Calculated properties

1. ordered InGaSe₂.₅Te₀.₅ in P1, neutral selenium vacancy (VSe) (site 1 of 5), 30-site supercell: PBEsol+D3(BJ) calculated widest gap near the Fermi level 0.714 eV, calculated gap between filled and empty levels 0.714 eV
2. palladium tin selenide (Pd₂SnSe₃) in P3̄, neutral selenium vacancy (VSe), 36-site supercell: mBEEF density of states within about 0.4 eV of the Fermi level 0.420 states/eV per atom
3. Ca2YZn3, (110) film, about 8 Å thick: PBEsol lattice constant a 5.043 Å, lattice constant b 10.82 Å, mean distance to the nearest neighbour 3.001 Å, height between the outermost atoms 5.263 Å
4. ZrCoNiSn in F-43m: PBEsol lowest optical phonon at the zone centre (negative if imaginary) 70.18 cm⁻¹
5. sodium indium phosphide (NaInP) in P1̄: HSE06 bulk modulus 35 GPa
6. CdO in I4/m, neutral O vacancy, 24-atom cell, Cd-rich: HSE06 (remark: doubtful: it includes the strain energy of another functional's geometry) defect formation energy 0.6 eV
7. intermetallic Ca₄IrPt(001) in C2/c, thickness t = 5.2 Å: PBEsol work function 2.5 eV
8. gallium aluminum nitride (Ga₂Al₅N₇) in Imm2: r2SCAN lattice constant a 3.117 Å, lattice constant b 21.82 Å, lattice constant c 4.401 Å
9. ZrGa2-type Al₂Ti, antimony replacing titanium (SbTi), substituted fraction x = 1/12: HSE06 substitution energy 2.9 eV
10. L12 AlPt₃, rhodium replacing aluminum (RhAl), substituted fraction x = 1/8: AM05 (remark: doubtful: it includes the strain energy of another functional's geometry) substitution energy 3.5 eV
11. ordered In₀.₄Ga₀.₆As₀.₈Sb₀.₂(100) in I4̄m2, thickness t = 6.3 Å: r2SCAN surface energy 0.6 J/m2
12. ordered Sn₀.₅Ge₀.₅Bi₂Te₄, antimony replacing bismuth (SbBi) (site 1 of 2) in a sheet, 25% Sb doping: HSE06 electron affinity 4.2 eV
13. Bi₃In₃S₇Se in Cm: PET-OMAD-S (machine-learned potential) bulk modulus 51 GPa
14. IrNi5 in Cm: PET-OMat-S (machine-learned potential) bulk modulus 215 GPa
15. intermetallic NbIrNi₄ in F4̄3m, neutral iridium vacancy (VIr), 24-site supercell: r2SCAN mean outward shift of the defect site's first shell of neighbours 0.000 Å, largest shift of a host atom 0.035 Å
16. inverse trirutile O₆V₂W(001), thickness t = 12.9 Å: BEEF-vdW (remark: doubtful: it includes the strain energy of another functional's geometry) surface energy 1.2 J/m2